HSE06 hybrid DFT predicts that cesium lutetium chloride (Cs3Lu2Cl9) in R-3c, rhombohedral has a calculated least direct gap of 6.51 eV and a calculated band gap with spin-orbit coupling of 6.49 eV. r2SCAN meta-GGA gives Ti8C3Sb2N3 in P-3m1 a states at the Fermi level per eV per atom of its element (Ti 3d) of 0.84, a states at the Fermi level per eV per atom of its element (C 2p) of 0.074, a states at the Fermi level per eV per atom of its element (Sb 5s) of 0.050, a states at the Fermi level per eV per atom of its element (Sb 5p) of 0.34 and a states at the Fermi level per eV per atom of its element (N 2p) of 0.099. r2SCAN meta-GGA gives sodium actinium tungsten oxide (NaAcW2O8) in I-4, tetragonal a field gradient Vzz (Na) of -0.32 ×10²¹ V/m², a field gradient's asymmetry (Na) of 0.00, a quadrupole coupling size (Na) of 0.798 MHz, a highest NQR line (Na) of 0.399 MHz, a field gradient Vzz (Ac) of -17.1 ×10²¹ V/m² and a field gradient's asymmetry (Ac) of 0.00. r2SCAN meta-GGA gives murashkoite (FeP) an elastic constant (C11) of 386 GPa, an elastic constant (C12) of 64.4 GPa, an elastic constant (C13) of 85.8 GPa, an elastic constant (C22) of 274 GPa, an elastic constant (C23) of 100 GPa and an elastic constant (C33) of 386 GPa. r²SCAN+rVV10 gives Mg3(PO4)2·8H2O in C2/m, monoclinic a hole mass (along c) of 6.8 m_e, a hole mass (normal to the bc plane) of 26 m_e and a hole mass (along b) of 32 m_e. r²SCAN+rVV10 predicts that K2Sb2SeS3 in P1 has a mean Bader charge (K) of 0.82 e, a mean Bader charge (Sb) of 1.14 e, a mean Bader charge (Se) of -0.89 e and a mean Bader charge (S) of -1.01 e. r2SCAN meta-GGA predicts that intermetallic NiPdAuZn in F-43m, cubic has a reflectance (450 nm) of 54 %, a reflectance (550 nm) of 55 %, a reflectance (633 nm) of 51 % and a reflectance (650 nm) of 51 %. HSE06 hybrid DFT gives Mg2TeI2 in R-3m, rhombohedral a calculated band gap of 2.3 eV. r²SCAN+rVV10 predicts that Tl5I5Br in C2/m, monoclinic has a resistivity times mean free path along worst axis of 238 ×10⁻¹⁶ Ω m². r²SCAN+rVV10 predicts that Tl6SeS2 in C2/m, monoclinic has a nearest neighbours (Tl–S) of 2.89 Å and a nearest neighbours (Tl–Se) of 2.99 Å. r²SCAN+U shifted to the HSE06 gap gives titanium tungsten oxide (TiWO4) in P2/m, monoclinic a refractive index at long wavelengths of 2.80, an electronic permittivity of 7.86, a refractive index at 589 nm of 2.58, a birefringence at long wavelengths of 0.181, a birefringence at 589 nm of 0.255 and an onset of direct absorption at 1 per μm of 1.15 eV. r2SCAN meta-GGA predicts that intermetallic TiNbAl2 in P4/mmm, tetragonal has a nearest neighbours (Al–Al) of 2.82 Å and a nearest neighbours (Ti–Nb) of 2.82 Å. r²SCAN+U shifted to the HSE06 gap predicts that niobium vanadium oxide (NbVO4) in I4_1/a, tetragonal has a refractive index at 589 nm (across c) of 2.58 and a refractive index at 589 nm (along c) of 2.41. r2SCAN meta-GGA predicts that potassium protactinium tin oxide (K4Pa3SnO12) in Im-3m, cubic has an interband ε2 (3 eV) of 0.02 and an interband ε2 (5 eV) of 3.1. r2SCAN meta-GGA gives intermetallic YPdAg2 in I4/mmm, tetragonal (remark: metallic, and in good metals electrons carry most of the heat) a bulk over shear modulus of 3.58, a longitudinal sound speed of 3.92 km/s, a transverse sound speed of 1.77 km/s, a mean sound speed of 1.99 km/s, a Debye temperature of 223 K and a minimum lattice thermal conductivity of 0.59 W/(m K). r2SCAN meta-GGA gives calcium gallium tin oxide (Ca3Ga3Sn2O12) in Ia-3d, cubic a log moment slope with log volume of 0.09 and a hydrostatic bulk modulus of 129 GPa. r2SCAN meta-GGA predicts that Ti8InBi2 in C2/m has a states at the Fermi level of 0.51 per eV per atom. r²SCAN+rVV10 predicts that yttrium telluride (Y5Te6) in C2/m, monoclinic has an interband ε2 (3 eV) of 4.6 and an interband ε2 (5 eV) of 8.4. r2SCAN meta-GGA predicts that intermetallic MgHfRhIn in P4mm, tetragonal has a reflectance (450 nm) of 51 %, a reflectance (550 nm) of 53 %, a reflectance (633 nm) of 59 % and a reflectance (650 nm) of 59 %. r²SCAN+U gives strontium hafnium vanadium oxide (Sr3HfV2O9) in C2, monoclinic an electron mass (along b) of 0.67 m_e and an electron mass (at 21° from [101]) of 2.1 m_e. r²SCAN+rVV10 shifted to the HSE06 gap gives SiP4H8 in P2_1/c, monoclinic a refractive index at long wavelengths of 1.98, an electronic permittivity of 3.94, a refractive index at 589 nm of 2.05, a birefringence at long wavelengths of 0.045, a birefringence at 589 nm of 0.056 and a Abbe number of 21. r2SCAN meta-GGA gives intermetallic NbWCrMn in F-43m, cubic a formation energy of 0.1 eV/atom. r2SCAN meta-GGA gives titanium niobium antimonide (Ti2NbSb2) in Cmc2_1, orthorhombic a net magnetic moment of 0.0 μB/atom. r²SCAN+rVV10 predicts that Rb2Sn2SbP in P3m1, trigonal has an electron density of states mass of 0.32 m_e, an effective density of conduction states at 300 K of 4.5e+18 per cm³, a distance to the next conduction band of 1.30 eV, a hole mass of 0.49 m_e, a hole density of states mass of 1.8 m_e and an effective density of valence states at 300 K of 6e+19 per cm³.